Calculated properties

According to r²SCAN, a Si atom occupying a Zr lattice site paired with a Hf atom occupying a Zr lattice site (Si_{Zr}–Hf_{Zr}) in monoclinic zirconia (charge 0, C1 symmetry, local vibrational mode: the 3rd highest of 3) (remark: its lab check passed, but had no case like this; the structure may be metastable in r2SCAN; may lie within the host's longitudinal optical band) has an isotopic shift Δν in the harmonic approximation (³⁰Si relative to ²⁸Si at the Si atom of the defect) of -9.6 cm-1.
At the r²SCAN level, N on O's site next to Si on Y's site in cubic Y2O3 (space group Ia-3) (charge +4, C1 symmetry, local vibrational mode: the 5th highest of 6) (remark: its lab check passed, but had no case like this) shows an isotopic shift Δν in the harmonic approximation (³⁰Si relative to ²⁸Si at the Si atom of the defect) of -1.9 cm-1, a ν_harm(¹⁵N) − ν_harm(¹⁴N) for isotopic substitution of the defect N of -11.0 cm-1 and a change in harmonic vibrational frequency on ¹⁸O labelling of one ¹⁶O lying 1.46 Å from the N of the defect of -11.8 cm-1.
At the r²SCAN level, a Si vacancy paired with a P atom occupying a Si lattice site (V_{Si}–P_{Si}) in 4H-silicon carbide (4H polytype, charge -3, Cs symmetry, local vibrational mode: the 3rd highest of 3 found about its light atoms, mostly of atoms other than the defect's P, in a phonon gap) (remark: its lab check passed, but had no case like this; the defect has a further local mode, which wasn't calculated) shows a ¹²C→¹³C isotope shift of the harmonic frequency for one C atom 1.85 Å from the defect's P of -15.7 cm-1.
At the r²SCAN level, Sc on Ga's site next to Si on Ga's site in wurtzite GaN (space group P63mc) (charge +1, C1 symmetry, local vibrational mode: the 5th highest of 7, in a phonon gap) (remark: its lab check passed, but had no case like this) shows an isotopic shift Δν in the harmonic approximation (³⁰Si relative to ²⁸Si at the Si atom of the defect) of -5.5 cm-1.
According to r²SCAN, a Sn atom occupying a Zn lattice site paired with a Si atom occupying a Zn lattice site (Sn_{Zn}–Si_{Zn}) in wurtzite zinc oxide (charge +2, Cs symmetry, local vibrational mode: the 4th highest of 6, mostly of atoms other than the defect's Si) (remark: its lab check passed, but had no case like this) has an isotopic shift Δν in the harmonic approximation (³⁰Si relative to ²⁸Si at the Si atom of the defect) of -2.3 cm-1.
At the r²SCAN level, H at an interstitial site paired with a Ti atom occupying an Al lattice site (H_{i}–Ti_{Al}) in wurtzite aluminum nitride (space group P63mc, #186) (charge -1, Cs symmetry, local vibrational mode: the 2nd highest of 3) shows a harmonic frequency shift on replacing the defect's hydrogen with deuterium of -436.6 cm-1 and a H/D wavenumber ratio in the harmonic approximation on deuteration of the defect of 1.390.
According to r²SCAN, H at an interstitial site paired with a Hf atom occupying an Al lattice site (H_{i}–Hf_{Al}) in rhombohedral lanthanum aluminate (space group R-3c, #167) (charge 0, C1 symmetry, local vibrational mode: the 3rd highest of 3 found about its light atoms) has a harmonic frequency shift on replacing the defect's hydrogen with deuterium of -328.8 cm-1 and a H/D wavenumber ratio in the harmonic approximation on deuteration of the defect of 1.367.
At the r²SCAN level, H at an interstitial site paired with an As-on-B antisite defect (H_{i}–As_{B}) in cubic boron arsenide (space group F-43m, #216) (charge -1, C3v symmetry, local vibrational mode: the highest of 2, mainly a stretch of As-H) shows a harmonic frequency shift on replacing the defect's hydrogen with deuterium of -538.0 cm-1 and a H/D wavenumber ratio in the harmonic approximation on deuteration of the defect of 1.409.
According to r²SCAN, a Si substitutional paired with a P substitutional (Si_{Ge}–P_{Ge}) in diamond-cubic germanium (space group Fd-3m, #227) (at the measured lattice, charge +1, C3v symmetry, local vibrational mode: the highest of 3, shared by the defect's Si and P) has an isotopic shift Δν in the harmonic approximation (³⁰Si relative to ²⁸Si at the Si atom of the defect) of -6.6 cm-1.